[RPBE//rev-vdW-DF2] HCOOH adsorbed on Rh(111) precovered with 1.9 (EtCp) per nm², 1.57 nm² cell (remark: the same calculation in rev-vdW-DF2 missed its lab check on clean surfaces): adsorption energy (negative values indicate binding) = 0.28 eV